Computed values

crystal & symmetry & theory & ρ(300 K) [μΩ cm] & measured \\
\hline
Pt2PdIn & P4/mmm & PBEsol + SOC & 24 & - \\
LaRhAs & I41md & DFT-r2SCAN & 83 & - \\
SrMgIn3 & I-4m2 & DFT-r2SCAN & 19 & - \\
Sc2CoAl4Si2 & I4/mmm & DFT-r2SCAN & 20 & - \\
BaZnSi & P63/mmc & DFT-r2SCAN & 60 & - \\
Ni3InN & Pm-3m & DFT-r2SCAN & 25 & - \\
La2Mg4NiCu & Amm2 & DFT-r2SCAN & 44 & - \\
Mg6Si2N & Fm-3m & DFT-r2SCAN & 45 & - \\
ScMn2Al5 & I4/mmm & DFT-PBEsol & 22 & - \\
HfNiCuSi2 & I-4m2 & DFT-r2SCAN & 12 & - \\
WAlB MAB phase & - & PBEsol + SOC & 24 & - \\
Mn3B2 & P4/mbm & DFT-PBEsol & 44 & - \\
TiP-type HfAs & P63/mmc & PBEsol + SOC & 40 & - \\
SrRh2As2 & P21/c & DFT-PBEsol & 69 & - \\
Y4ZnTe3 & Cmmm & DFT-r2SCAN & 42 & - \\
Li3Pb & Fm-3m & PBEsol + SOC & 22 & - \\
Sc6Ru5Si & Cmmm & DFT-r2SCAN & 13 & - \\
Fe2P-type Pd2Si & - & DFT-r2SCAN & 22 & resistivity = 30 μΩ cm (single crystal, high-purity bulk) \\
MoPt2-type WPt2 & - & DFT-r2SCAN & 16 & - \\
Sc2GeSe & R-3m & DFT-r2SCAN & 25 & - \\
CuAl & C2/m & DFT-r2SCAN & 7 & CuAl (body-centered orthorhombic): resistivity = 11.4 μΩ cm \\
VFe2Ni & P4/mmm & DFT-PBEsol & 18 & - \\
Co4Ni & I4/m & DFT-PBEsol & 2 & - \\
cuprostibite (Cu2Sb) & - & DFT-r2SCAN & 9 & - \\